Computed values

MnFe3 (No. 123) | PBEsol | unit-cell edge length a 2.766 Å | c lattice constant 5.618 Å | crystal density 8.593 g/cm^3 | average nearest-neighbour interatomic distance 2.405 Å | minimum distance between any two atoms 2.403 Å
delafossite CuInO2, iridium on the copper site, 1 of 13 replaced | r2SCAN | unit-cell edge length a 3.305 Å | c lattice constant 17.40 Å | average distance from the dopant site to its 2 nearest neighbors 1.917 Å | volumetric strain based on volume per atom 0.367 %
YMnFeSi2 (I-4m2) | PBEsol | unit-cell edge length a 3.845 Å | c lattice constant 10.05 Å | crystal density 5.721 g/cm^3 | average nearest-neighbour interatomic distance 2.442 Å | minimum distance between any two atoms 2.306 Å
Hg14Zn2AsTe15 (No. 8) | r2SCAN | unit-cell edge length a 15.83 Å | b 9.146 Å | c lattice constant 15.93 Å
ordered Cd0.875Zn0.125S0.25Se0.75 (No. 6), silver on the cadmium site (site 4 of 7), 1 of 14 replaced | r2SCAN | unit-cell edge length a 7.389 Å | b 4.208 Å | c lattice constant 14.06 Å | average distance from the dopant site to its 4 nearest neighbors 2.623 Å | volumetric strain based on volume per atom -0.599 %
Pb2SnSTe2 (No. 156) | r2SCAN | unit-cell edge length a 4.445 Å | c lattice constant 11.05 Å
BaMgS2O8 (No. 148), vanadium on the sulfur site, 25% V doping | r2SCAN | unit-cell edge length a 4.925 Å | c lattice constant 22.32 Å | average distance from the dopant site to its 4 nearest neighbors 1.705 Å | volumetric strain based on volume per atom 2.532 %
NbVCu2Ge4 (P4mm) | r2SCAN | unit-cell edge length a 3.637 Å | c lattice constant 8.794 Å
CaSc2Zn9 (No. 12) | r2SCAN | unit-cell edge length a 9.130 Å | b 5.271 Å | c lattice constant 8.893 Å | crystal density 5.939 g/cm^3 | average nearest-neighbour interatomic distance 2.681 Å | ∠(a, c) of the conventional cell 110.1 °
MgAl2GeO6 (No. 15) | PBEsol | unit-cell edge length a 8.759 Å | b 10.21 Å | c lattice constant 5.550 Å | crystal density 3.652 g/cm^3 | average nearest-neighbour interatomic distance 1.803 Å | ∠(a, c) of the conventional cell 115.2 °
RbFeSe2 (No. 15), arsenic on the selenium site, 1 of 16 replaced | HSE06 | unit-cell edge length a 7.635 Å | b 12.39 Å | c lattice constant 5.803 Å | average distance from the dopant site to its 2 nearest neighbors 2.403 Å | volumetric strain based on volume per atom 0.111 %
Pt3Sn2 (Pnma) | r2SCAN | unit-cell edge length a 7.572 Å | b 5.567 Å | c lattice constant 8.885 Å | crystal density 14.59 g/cm^3 | average nearest-neighbour interatomic distance 2.688 Å | minimum distance between any two atoms 2.631 Å
ordered Sc0.5In0.25Al0.25N (No. 65), zinc on the aluminum site, 1 of 6 replaced | r2SCAN | unit-cell edge length a 6.294 Å | b 8.941 Å | c lattice constant 3.136 Å | average distance from the dopant site to its 6 nearest neighbors 2.239 Å | volumetric strain based on volume per atom 0.805 %
MoP2 (No. 4) | r2SCAN | unit-cell edge length a 3.165 Å | b 4.997 Å | c lattice constant 5.815 Å | crystal density 5.925 g/cm^3 | average nearest-neighbour interatomic distance 2.263 Å | mean P NN distance 2.153 Å
NaLuRuH6 (No. 216) | r2SCAN | unit-cell edge length a 6.890 Å
Zr3GeO8 (No. 121), gold on the zirconium site (8-fold site), 1 of 6 replaced | r2SCAN | unit-cell edge length a 5.040 Å | c lattice constant 10.60 Å | average distance from the dopant site to its 8 nearest neighbors 2.293 Å | volumetric strain based on volume per atom 1.757 %
HfZr2S6, sheet | r2SCAN | unit-cell edge length a 6.363 Å | separation of the outermost nuclei along the surface normal 2.868 Å
2H-Ag, substitutional lithium atom, 2.78% Li doping | r2SCAN | unit-cell edge length a 2.896 Å | c lattice constant 4.758 Å | average distance from the dopant site to its 12 nearest neighbors 2.883 Å | volumetric strain based on volume per atom -0.309 %
Hf2ZrTaSi2 (No. 42), niobium on the hafnium site, 1 of 12 replaced | r2SCAN | unit-cell edge length a 5.181 Å | b 9.039 Å | c lattice constant 9.168 Å | average distance from the dopant site to its 15 nearest neighbors 3.115 Å | volumetric strain based on volume per atom -0.532 %
Hf2Ge (No. 140), silicon on the germanium site, 1 of 8 replaced | r2SCAN | unit-cell edge length a 6.600 Å | c lattice constant 5.264 Å | average distance from the dopant site to its 10 nearest neighbors 2.764 Å | volumetric strain based on volume per atom -0.431 %
SrRu2Ga5 (C2/m) | r2SCAN | unit-cell edge length a 11.22 Å | b 7.121 Å | c lattice constant 3.979 Å | crystal density 7.128 g/cm^3 | average nearest-neighbour interatomic distance 2.564 Å | average bond length from Sr to its 20 closest atoms 3.567 Å
wurtzite BP, selenium on the boron site, 1 of 36 replaced | r2SCAN | unit-cell edge length a 3.215 Å | c lattice constant 5.317 Å | average distance from the dopant site to its 4 nearest neighbors 2.367 Å | volumetric strain based on volume per atom 1.958 %
Ca2Al2O5 (No. 46), bismuth on the calcium site, 1 of 8 replaced | HSE06 | unit-cell edge length a 14.29 Å | b 5.457 Å | c lattice constant 5.302 Å | average distance from the dopant site to its 7 nearest neighbors 2.572 Å | volumetric strain based on volume per atom 1.770 %
2H-GaS, zinc on the sulfur site, 1 of 16 replaced | r2SCAN+rVV10 | unit-cell edge length a 3.599 Å | c lattice constant 15.12 Å | average distance from the dopant site to its 3 nearest neighbors 2.478 Å | volumetric strain based on volume per atom -1.572 %